tetragonal CeRu4Sn6 [No. 121] / LDA (remark: doubtful: it includes the strain energy of another functional's geometry) / energy of formation: -0.3 eV per atom
tetragonal ordered Mg0.2Zn0.8Se [No. 82] / PET-OMat-S (machine-learned potential) / volume: 24 Å³ per atom
tetragonal Hf4AlP [No. 124], Y atom occupying a Hf lattice site (YHf), 1 in 16 / PET-OMAD-S (machine-learned potential) / substitution energy: 0.6 eV
tetragonal Ga4GeSb2Te [No. 121], P atom occupying a Sb lattice site (PSb), 1 in 10 / rev-vdW-DF2 (remark: doubtful: it includes the strain energy of another functional's geometry) / substitution energy: -0.4 eV
rhombohedral Ba2PdAu6Si [No. 166] / r2SCAN-L / density of states within about 0.4 eV of the Fermi level: 0.380 states/eV per atom
monoclinic Ga5PAs3Sb [No. 8], (010) facet, 4.0 Å film / HISS+SOC / calculated smallest direct gap: 2.487 eV
Au2Zn2In [P4/mbm], (100) surface, 11.7 Å film / HISS+SOC / calculated band gap: 0.0 eV
orthorhombic Ni2AgSn [No. 40] / MS0 / density of states within about 0.2 eV of the Fermi level: 0.637 states/eV per atom
Ni4ZnO5 [C2/m] / GGA-PBEsol (remark: not the ground state) / largest spin moment on one atom: 1.421 μB
hexagonal ZrNi3Ge2 [No. 194], (10-10) facet, 3.4 Å film / r²SCAN / work function: 4.5 eV
monoclinic GaAl3N2As2 [No. 6], neutral missing N atom (VN) (next to 4 Al), 32-atom cell / LDA / density of states within about 0.4 eV of the Fermi level: 0.118 states/eV per atom
tetragonal Ta4FeCo [No. 97], (100) facet, 9.0 Å film / r²SCAN / surface energy: 3.2 J/m²
TaNbC [P3m1], neutral C vacancy, 27-atom cell, from the pure elements / GGA-PBEsol / defect formation energy: 3.0 eV
hexagonal Ti3Ir2NiAl3 [No. 189], Ga atom occupying an Al lattice site (GaAl), 1 in 9 / r²SCAN / density of states within about 0.4 eV of the Fermi level: 0.373 states/eV per atom
cubic Ga4As3Bi [No. 215], Sb atom occupying a Bi lattice site (SbBi), 1 in 4 / HSE (remark: doubtful: it includes the strain energy of another functional's geometry) / substitution energy: -0.6 eV
hexagonal CaMgIn [No. 189], (10-10) facet, 13.8 Å film / r²SCAN / surface energy: 0.9 J/m²